DFT results

A Hf atom (in Cl3Hf; bonded to 3 Cl, and to Si of the surface) of the adsorbed product of the step Si-H* + HfCl4 → Si-HfCl3* + HCl on Si(111), with one H on each top Si atom (coverage 0.87 per nm²) was studied in r²SCAN ΔSCF on r²SCAN+rVV10 geometries (remark: not checked against measurements; the product may have lower forms; less sure, as electrons probably drifted into a level that the hole pulls down; less sure for a transition metal in a compound), where its core-level Hf 4f7/2 binding-energy shift (relative to Hf bonded to 4 Cl in gaseous HfCl4) equals -2.49 eV and its final-state (screening) part of the Hf 4f7/2 shift (relative to Hf bonded to 4 Cl in gaseous HfCl4) equals -2.20 eV. Within LDA, anatase TiO₂:In,W (2 In and 1 W at Ti sites, 8-formula-unit cell) (relaxed to zero stress, lowest-energy configuration sampled, SG P1, axes as in ideal anatase, a ≤ b) (remark: not checked against measurements; the cell is polar, so this may be a frozen ferroelectric's response; includes local shifts around the defects) is found to have an ionic polarization from formal charges of 5.0 μC/cm². Within GGA-PBEsol, the [0001] step on the (101̄0) surface of Ru [P6₃/mmc] (single-height step modelled by the stepped (31̄2̄0) surface without reconstruction, terraces 6.7 Å across ending in two closely spaced planes, edge termination ranked second in stability by PBEsol, whose most undercoordinated atom is 5-coordinate Ru, for the 11-coordinate Ru atom counting neighbours out to 3.15 Å) is found to have an outward displacement from the bulk site (normal to the vicinal surface) of 0.01 Å, a mean change in its bond lengths from the bulk of 0.1 % and a centre of its occupied d states (relative to the Fermi level) of -3.10 eV. Within ωB97X-D3(BJ), gaseous GeH2(NH2)2 (name: diaminogermane) is found to have a zero-point energy of 1.852 eV. The reaction NH3(g) → NH2* + H* (dissociative adsorption; NH2 goes to the Al adatom and H to the N rest atom) at an adatom and the nearest rest atom (bare Al and bare N) on clean AlN(0001̄)-(2×2) surface with Al adatoms (1.00 nm² surface cell) was studied in transition-state theory on ωB97M-V//r²SCAN+rVV10 (remark: r2SCAN+rVV10 missed its lab check on barriers), where its log10 of the rate constant of crossing the barrier in s⁻¹ (from the adsorbed state, 1100 °C) equals 10.2, its log10 of the rate constant of crossing the barrier in s⁻¹ (from the adsorbed state, 1350 °C) equals 10.5 and its log10 of the rate constant of crossing the barrier in s⁻¹ (from the adsorbed state, 1600 °C) equals 10.6. An In atom (neighbours O at 2.04, 2.13, 2.19 and 2.38 Å; H at 1.73 Å; nearest metal Zn at 3.15 Å; 1.73 Å from the defect) at interstitial H (charge -1; as H on metal; nearest metals In at 1.7 Å, In at 2.2 Å, Zn at 2.3 Å, Zn at 3.4 Å and In at 3.5 Å) in amorphous mixed oxide of indium, gallium and zinc in the atomic proportions 10:1:1 was studied in LAK on r²SCAN geometries (remark: such values missed their lab check, which had only other elements; a learned potential made the glass; usually not the lowest form at this charge; includes a lasting rearrangement of the glass), where its quadrupole coupling C_Q of ¹¹⁵In equals -290 MHz and its field-gradient asymmetry η equals 0.74. A Si substitutional on Al in corundum (Al₂O₃) was studied in r²SCAN (remark: this charge state isn't settled), where its distance from the Si atom to its nearest neighbour, O (charge 0) equals 1.73 Å, its displacement of the Si atom from the lattice site (charge 0) equals 0.25 Å, its distance from the Si atom to its nearest neighbour, O (charge -1) equals 1.98 Å and its displacement of the Si atom from the lattice site (charge -1) equals 0.27 Å. COOH adsorbed on the Mo(110) surface precovered with 10.7 × 10^14 O atoms/cm² (surface cell area 1.12 nm²) was studied in optB88-vdW//rev-vdW-DF2 (remark: the same calculation in rev-vdW-DF2 missed its lab check on clean surfaces; the layer has a lower arrangement that the search missed), where its formation energy (against H2O(g), CH4(g) and H2(g)) equals 0.64 eV and its change in adsorption energy from the clean surface (positive if weaker) equals 0.13 eV. Within LDA on r²SCAN+rVV10 geometries, a free-standing (111) slab of polar orthorhombic (Pca21) HfO₂ with 5 cation layers (polarization axis c, +3% applied biaxial strain, adsorbate-free) (remark: not checked against measurements; includes the effect of the field from its faces' net charge) is found to have an excess energy per surface area (mean of both faces, relative to the equally strained crystal) of 1.636 J/m² and an energy relative to the bulk monoclinic (P21/c) phase without strain of 633.9 meV per cation. WCl₄(ads) → WCl₃(ads) + Cl(ads) on the W(110) surface was studied in rev-vdW-DF2 (remark: this method missed its lab check; further bonds break past the saddle), where its activation barrier from the adsorbed reactant equals 0.02 eV. the gas-phase dissociative electron attachment e⁻ + WOCl4(OMe2) → WOCl3(OMe2) + Cl⁻ was studied in r²SCAN-D4//ωB97X-D3(BJ) (remark: not checked against measurements), where its thermochemical threshold energy at 0 K equals -0.72 eV. Within r²SCAN + T-matrix and Boltzmann transport, In on Ge's site in zinc-blende GeSi [F-43m] (ordered model, charge -1, no free-carrier scattering, 1e20 defects/cm³) (remark: this method missed its lab check on dopants that give free carriers; the real, disordered material conducts heat much less well) is found to have a mean phonon-defect scattering rate from the mass change alone (0.5 THz) of 0.0033 ns⁻¹, a mean phonon-defect scattering rate from the mass change alone (1 THz) of 0.062 ns⁻¹, a mean phonon-defect scattering rate from the mass change alone (1.5 THz) of 0.42 ns⁻¹, a mean phonon-defect scattering rate from the mass change alone (2 THz) of 2.5 ns⁻¹, a mean phonon-defect scattering rate from the mass change alone (3 THz) of 28 ns⁻¹ and a mean phonon-defect scattering rate from the mass change alone (4 THz) of 16 ns⁻¹.